First-principles data

Zn3PI3 (Pm, No. 6) was studied in r2SCAN+rVV10, where its static dielectric constant equals 9. Within r2SCAN+rVV10, USb2O6 (C2/m) is found to have a static dielectric constant of 18. Within r2SCAN, AgTlTe (Pnma, No. 62) is found to have a static dielectric constant of 42. Within r2SCAN+rVV10, Ca3P2 (Pnma, No. 62) is found to have a static dielectric constant of 17.